Simulation summary

* Li₄Sc₃PuSe₈ (R3̄m, No. 166): r2SCAN shifted to the HSE06 gap ordinary index no at 589 nm (E ⊥ c) 2.87, c-axis refractive index at 589 nm 2.58